First-principles data

| Compound | Case | Method | Remark | Ground-state C partial charge from intrinsic atomic orbitals [e] |
|---|---|---|---|---|
| nitrided SiO2 on 4H-SiC(11-20) | C atom (bonded to 3 Si at 1.84 Å; 0.0 Å from the defect's centre; 0.8 Å into the 4H-SiC from the interface) at a C dangling bond (backed by three Si) (charge 0; spin moment 1 μB; 0.8 Å into the 4H-SiC from the interface) in a stack | HSE06 | one small model of the interface | -0.87 |